Computed values

Within r²SCAN, ZrScAl (P3m1) (2 + 2 superlattice) is found to have a near-Fermi-level density of states (DOS, window half-width ≈ 0.4 eV) of 0.972 states/eV per atom.
CsAgCdSe2 (I-4m2) was studied in MS-PBEl (remark: doubtful: it includes the strain energy of another functional's geometry), where its ΔH_f equals -0.69 eV/atom.
Mo2B3 (Cmcm) was studied in GGA-PBEsol, where its mean atomic volume equals 9.3 Å³/atom.
Within r²SCAN, Mg2CrMoN4 (P-3m1) (2 + 2 superlattice) is found to have a mean atomic volume of 9.1 Å³/atom.